ScInO3 (space group R32, No. 155) by PBEsol => computed energy band gap 2.87 eV
Ni2CaGe2 (space group I4/mmm, No. 139) by WC => computed energy band gap 0.00 eV
Al2Ga3PAs4 (space group R3m, No. 160), under uniaxial strain of -1.6% in the [11-20] direction by HSE06 => computed energy band gap 1.91 eV
Al3Ga2P4As (space group Imm2, No. 44) by RS-DDH => computed energy band gap 2.19 eV
CrSeTe (space group P3m1, No. 156) by r²SCAN+rVV10 => computed energy band gap 0.00 eV
Tl2HSBr (space group P21/m, No. 11), under uniaxial strain of +2% in the [100] direction by HSE06 => computed energy band gap 2.45 eV
AlGa3Se8 (space group P1) by rVV10 => computed energy band gap 0.34 eV
CdMgSTe (space group Pmm2, No. 25), ε_biax = -4.5% in the (001) plane by revPBE0 => computed energy band gap 2.35 eV
YHSeS (space group Pm, No. 6) by optB88-vdW => computed energy band gap 1.78 eV
LiLaSTe (space group R-3m, No. 166), ε_biax = -0.75% in the (10-10) plane by HSE06 => computed energy band gap 2.87 eV
LuLaH4 (space group P4/mmm, No. 123), m/n superlattice, m = 1, n = 1 by PBEsol+SOC => computed energy band gap 0.00 eV
ZrHf3N4 (space group P4/mmm, No. 123) by optB88-vdW => computed energy band gap 0.00 eV
Si3GeO8 (space group Pmmm, No. 47) by DSH => computed energy band gap 7.95 eV
Mg3BN3 (space group P4/mmm, No. 123), under uniaxial strain of -1.2% in the [110] direction by r²SCAN => computed energy band gap 0.67 eV
HgCdTe2 (space group P-4m2, No. 115), m/n superlattice, m = 4, n = 4 by GW (G₀W₀@r²SCAN) => computed energy band gap 0.46 eV
CuGaI4 (space group I-4) by TPSSh => computed energy band gap 2.48 eV